rutile SnO2 (P4_2/mnm), Al replacing Sn adjacent to In replacing Sn, charge -1, spin 1/2, about Cs symmetry, nucleus: In with 6 O at 2.11 to 2.31 Å, part of the defect, 2.31 Å from the atom with the most spin; r2SCAN on HSE06 geometries (remark: the isotropic part lacks core polarization); isotropic ¹¹⁵In hyperfine coupling a: -54.6 MHz; axial ¹¹⁵In hyperfine coupling b (A∥ = a + 2b): -2.14 MHz
cubic InP (F-43m), Mn replacing In, charge -1, spin 5/2, about Td symmetry, nucleus: In with 4 P at 2.55 to 2.56 Å, 7.22 Å from the atom with the most spin, mean of 12 alike; PBEsol on HSE06 geometries (remark: the isotropic part lacks core polarization); isotropic ¹¹⁵In hyperfine coupling a: 1.73 MHz; axial ¹¹⁵In hyperfine coupling b (A∥ = a + 2b): 0.05 MHz
bixbyite In2O3, Mo replacing In, charge +1, spin 1, on the In site with 6 O at a mean 2.19 Å, about C2 symmetry, nucleus: In with 6 O at 2.11 to 2.24 Å, 3.85 Å from the atom with the most spin, mean of 2 alike; DD-PBE0 on HSE06 geometries (remark: rough, as it's sensitive to the k-mesh; the isotropic part lacks core polarization); isotropic ¹¹⁵In hyperfine coupling a: 10.6 MHz; axial ¹¹⁵In hyperfine coupling b (A∥ = a + 2b): 0.39 MHz
InGaZnO4 (P2/m), W on Ga's site, Ga and Zn ordered in rows, charge +1, spin 1, about Cs symmetry, nucleus: In with 6 O at 2.14 to 2.23 Å, 3.69 Å from the atom with the most spin, mean of 2 alike; PBEsol on HSE06 geometries (remark: the isotropic part lacks core polarization); isotropic ¹¹⁵In hyperfine coupling a: 139 MHz; axial ¹¹⁵In hyperfine coupling b (A∥ = a + 2b): 1.55 MHz